Computed values

Within DFT-r2SCAN, Sc4NiIrCu2 in R-3m is found to have a first-neighbor distance r(Sc–Cu) of 2.76 Å, a first-neighbor distance r(Sc–Ni) of 2.76 Å and a first-neighbor distance r(Sc–Ir) of 2.78 Å.